Simulation summary

* B4 zinc oxide, Pd-for-Zn substitution, charge -1, spin 1/2, about Cs symmetry, nucleus: O with 4 Zn at 1.98 to 1.99 Å, 3.09 Å from the atom with the most spin: HSE06 principal component of A(¹⁷O) with the smallest absolute value -18.5 MHz, intermediate-magnitude principal value of the ¹⁷O hyperfine tensor -18.6 MHz, ¹⁷O A-tensor eigenvalue of largest magnitude -28.1 MHz, A_iso^core(¹⁷O) 2.25 MHz
* rutile SnO2 [P42/mnm], C on O's site, charge +3, spin 1/2, about C1 symmetry, nucleus: O with 3 Sn at 2.04 to 2.06 Å, 2.67 Å from the atom with the most spin: HSE06 (remark: this charge is never the stable one; a lower, rearranged state exists) principal component of A(¹⁷O) with the smallest absolute value -11.2 MHz, intermediate-magnitude principal value of the ¹⁷O hyperfine tensor -11.8 MHz, ¹⁷O A-tensor eigenvalue of largest magnitude -36.9 MHz, A_iso^core(¹⁷O) 6.58 MHz
* alpha-Al2O3 [R-3c], F on O's site next to Y on Al's site, charge 0, spin 1/2, about C1 symmetry, nucleus: O with 4 Al at 1.85 to 1.96 Å, 3.53 Å from the atom with the most spin: HSE06 (remark: this charge is never the stable one) principal component of A(¹⁷O) with the smallest absolute value -60.8 MHz, intermediate-magnitude principal value of the ¹⁷O hyperfine tensor -60.9 MHz, ¹⁷O A-tensor eigenvalue of largest magnitude -73.7 MHz, A_iso^core(¹⁷O) 2.16 MHz
* HfZrO₄ (HZO) [#7], pair made of a W-for-Hf substitution and the O vacancy, polar orthorhombic phase, Hf and Zr in alternate (001) planes, charge +3, spin 1/2, on the O site with 2 Hf and 2 Zr at a mean 2.19 Å, about C1 symmetry, nucleus: O with 1 W at 2.07 Å, 1 Hf at 2.23 Å and 2 Zr at 2.26 to 2.52 Å, 2.07 Å from the atom with the most spin: HSE06 principal component of A(¹⁷O) with the smallest absolute value 5.94 MHz, intermediate-magnitude principal value of the ¹⁷O hyperfine tensor 6.36 MHz, ¹⁷O A-tensor eigenvalue of largest magnitude -15.6 MHz, A_iso^core(¹⁷O) 3.87 MHz
* alpha-quartz GeO2 [P3121], Hf on Ge's site next to N on O's site, charge +1, spin 1, about C1 symmetry, nucleus: O with 2 Ge at 1.74 Å, 3.04 Å from the atom with the most spin: HSE06 principal component of A(¹⁷O) with the smallest absolute value -2.79 MHz, intermediate-magnitude principal value of the ¹⁷O hyperfine tensor -2.86 MHz, ¹⁷O A-tensor eigenvalue of largest magnitude -6.21 MHz, A_iso^core(¹⁷O) 0.64 MHz
* monoclinic hafnium oxide, pair made of a Sn-for-Hf substitution and a Sr-for-Hf substitution, charge -1, spin 1/2, about C1 symmetry, nucleus: O with 1 Sn at 1.99 Å, 1 Hf at 2.08 Å, 1 O at 2.12 Å and 1 Sr at 2.44 Å, 2.12 Å from the atom with the most spin: HSE06 (remark: this charge is never the stable one) principal component of A(¹⁷O) with the smallest absolute value 16.7 MHz, intermediate-magnitude principal value of the ¹⁷O hyperfine tensor 17.9 MHz, ¹⁷O A-tensor eigenvalue of largest magnitude -204 MHz, A_iso^core(¹⁷O) 63.7 MHz
* low quartz (silica), pair made of a B-for-Si substitution and Li at an interstitial site, charge +1, spin 1/2, about C1 symmetry, nucleus: O with 1 Si at 1.67 Å and 1 Li at 1.90 Å, with the most spin: HSE06 principal component of A(¹⁷O) with the smallest absolute value 88.1 MHz, intermediate-magnitude principal value of the ¹⁷O hyperfine tensor 89.2 MHz, ¹⁷O A-tensor eigenvalue of largest magnitude -310 MHz, A_iso^core(¹⁷O) 111 MHz
* monoclinic zirconia, Tc-for-Zr substitution, charge 0, spin 3/2, about C1 symmetry, nucleus: O with 1 Tc at 1.94 Å and 2 Zr at 2.07 to 2.18 Å, 1.94 Å from the atom with the most spin: HSE06 principal component of A(¹⁷O) with the smallest absolute value -4.41 MHz, intermediate-magnitude principal value of the ¹⁷O hyperfine tensor 5.60 MHz, ¹⁷O A-tensor eigenvalue of largest magnitude -5.88 MHz, A_iso^core(¹⁷O) 3.82 MHz
* hafnon (hafnium silicate), pair made of a F-for-O substitution and the Hf vacancy, charge 0, spin 1/2, about C1 symmetry, nucleus: O with 1 Si at 1.61 Å and 2 Hf at 2.13 to 2.27 Å, 2.73 Å from the atom with the most spin: HSE06 (remark: this charge is never the stable one) principal component of A(¹⁷O) with the smallest absolute value 2.92 MHz, intermediate-magnitude principal value of the ¹⁷O hyperfine tensor 3.11 MHz, ¹⁷O A-tensor eigenvalue of largest magnitude -11.0 MHz, A_iso^core(¹⁷O) 3.62 MHz
* Si2N2O [Cmc21], B on Si's site next to N on O's site, charge -1, spin 1/2, about C1 symmetry, nucleus: O with 2 Si at 1.61 to 1.63 Å, 5.01 Å from the atom with the most spin: HSE06 principal component of A(¹⁷O) with the smallest absolute value -2.54 MHz, intermediate-magnitude principal value of the ¹⁷O hyperfine tensor -2.60 MHz, ¹⁷O A-tensor eigenvalue of largest magnitude -3.78 MHz, A_iso^core(¹⁷O) 0.21 MHz